KScP2S6 (Fdd2, No. 43)
functional: r2SCAN+rVV10
remark: elastically unstable
density: 2.06 g/cm3